DFT results

r2SCAN run on LaY2AlO6 (space group R3), strontium substitutional on yttrium (Sr_Y) (site 1 of 2), substituted fraction x = 1/6 finished: net spin magnetic moment per cell = 1 μ_B, highest spin magnetic moment among all atomic sites = 0.134 μ_B
r2SCAN+D4 run on aluminium antimonide (AlSb), neutral antisite aluminum on the antimony sublattice (Al_Sb), cell size N_atoms = 32 (remark: doubtful) finished: net spin magnetic moment per cell = 0.249 μ_B, highest spin magnetic moment among all atomic sites = 0.015 μ_B
PBE+D3(BJ) run on Hf3S5Se (space group P3m1), neutral selenium vacancy defect (Vac_Se), cell size N_atoms = 36 (remark: doubtful: the moment doesn't fit the electron count, so bands are partly filled on this k-mesh) finished: net spin magnetic moment per cell = 1.267 μ_B, highest spin magnetic moment among all atomic sites = 0.185 μ_B
PBE+D3(BJ) run on cinnabar (mercuric sulfide) (space group P3_221), nitrogen substitutional on sulfur (N_S), substituted fraction x = 1/12 finished: net spin magnetic moment per cell = 1 μ_B, highest spin magnetic moment among all atomic sites = 0.576 μ_B